Ag5Li4 intermetallic in I4/mmm
functional: r²SCAN
density: 5.923 g/cm^3
mean nearest-neighbor separation: 2.792 angstrom
unit-cell parameter a: 3.373 angstrom
cell length c: 27.94 angstrom
average first-shell bond length around the Li site: 2.980 angstrom

Mn3Pb3Se5Te in P3m1
functional: r²SCAN
density: 7.122 g/cm^3
mean nearest-neighbor separation: 2.877 angstrom
unit-cell parameter a: 4.124 angstrom
cell length c: 20.72 angstrom
average Mn-site bond length (6 nearest neighbors): 2.810 angstrom

C10H6In2F4N4 in C2/m
functional: HSE06+D3
density: 2.402 g/cm^3
mean nearest-neighbor separation: 1.355 angstrom
unit-cell parameter a: 10.64 angstrom
unit-cell parameter b: 9.648 angstrom
cell length c: 6.586 angstrom
β (conventional cell): 93.79 °

Pb5H10N2Te2 in C2/c, external pressure of 6 GPa
functional: r²SCAN+rVV10
density: 7.857 g/cm^3
mean nearest-neighbor separation: 1.522 angstrom
average Pb-site bond length (2 nearest neighbors): 2.200 angstrom

MoNb9 intermetallic in P4/mmm
functional: r²SCAN
density: 8.759 g/cm^3
mean nearest-neighbor separation: 2.830 angstrom
unit-cell parameter a: 3.271 angstrom
cell length c: 16.51 angstrom
average Mo-site bond length (8 nearest neighbors): 2.798 angstrom

TaVB4 in Pmma
functional: r²SCAN
density: 8.950 g/cm^3
mean nearest-neighbor separation: 1.941 angstrom
unit-cell parameter a: 3.050 angstrom
unit-cell parameter b: 3.177 angstrom
cell length c: 10.54 angstrom
average Ta-site bond length (12 nearest neighbors): 2.389 angstrom

YNiMn intermetallic in Pmma
functional: r²SCAN
density: 6.445 g/cm^3
mean nearest-neighbor separation: 2.436 angstrom
unit-cell parameter a: 3.658 angstrom
unit-cell parameter b: 4.160 angstrom
cell length c: 6.858 angstrom
average Mn-site bond length (3 nearest neighbors): 2.161 angstrom

sodium cobalt iridium telluride (Na4Co3IrTe8) in R-3m
functional: r²SCAN
density: 5.410 g/cm^3
mean nearest-neighbor separation: 2.693 angstrom
unit-cell parameter a: 7.826 angstrom
cell length c: 25.72 angstrom
average Na-site bond length (2 nearest neighbors): 2.982 angstrom

MnPt5 intermetallic in Amm2
functional: GGA-PBEsol
density: 19.28 g/cm^3
mean nearest-neighbor separation: 2.732 angstrom
unit-cell parameter a: 4.542 angstrom
unit-cell parameter b: 8.201 angstrom
cell length c: 4.765 angstrom
average Pt-site bond length (12 nearest neighbors): 2.755 angstrom

BeMg2SSe2 in Imm2
functional: GGA-PBEsol
density: 3.170 g/cm^3
mean nearest-neighbor separation: 2.365 angstrom
unit-cell parameter a: 3.851 angstrom
unit-cell parameter b: 3.905 angstrom
cell length c: 17.25 angstrom
average Mg-site bond length (4 nearest neighbors): 2.509 angstrom

Ga4AlBP4Sb2 in Cm
functional: r²SCAN
density: 4.474 g/cm^3
mean nearest-neighbor separation: 2.257 angstrom
unit-cell parameter a: 6.790 angstrom
unit-cell parameter b: 11.66 angstrom
cell length c: 6.788 angstrom
β (conventional cell): 109.1 °

yttrium lutetium copper carbide (YLu3Cu4C4) in Amm2
functional: r²SCAN
density: 8.430 g/cm^3
mean nearest-neighbor separation: 2.062 angstrom

ordered Rb0.5K0.5C in Pmm2
functional: HSE
density: 2.301 g/cm^3
mean nearest-neighbor separation: 2.149 angstrom

Ge2Te3 in Pnma
functional: r²SCAN+rVV10
density: 5.714 g/cm^3
mean nearest-neighbor separation: 2.762 angstrom
unit-cell parameter a: 9.577 angstrom
unit-cell parameter b: 4.052 angstrom
cell length c: 15.82 angstrom
average Te-site bond length (3 nearest neighbors): 2.817 angstrom

indium lithium sulfide (InLiS) in R-3m
functional: r²SCAN
density: 3.585 g/cm^3
mean nearest-neighbor separation: 2.390 angstrom
unit-cell parameter a: 6.286 angstrom
cell length c: 24.99 angstrom
average Li-site bond length (2 nearest neighbors): 2.228 angstrom

strontium scandium titanium oxide (Sr3Sc2TiO9) in P-3m1
functional: r²SCAN
density: 4.555 g/cm^3
mean nearest-neighbor separation: 2.157 angstrom
unit-cell parameter a: 5.715 angstrom
cell length c: 7.018 angstrom
average Ti-site bond length (6 nearest neighbors): 1.943 angstrom